First-principles data

crystal  symmetry  functional  result
Al2CaSiC3  No. 186  r2SCAN  compression modulus 154 GPa
AlGaRh  No. 216  r2SCAN  average volume per atom 16.5 Å³ per atom
TiGaScZnO6  No. 2  DD-RSH-CAM with spin-orbit coupling  calculated excess of the smallest direct bandgap over the fundamental bandgap at the DD-RSH-CAM level 0.02 eV
VSi2O6  P-1  r2SCAN+U  average volume per atom 11.3 Å³ per atom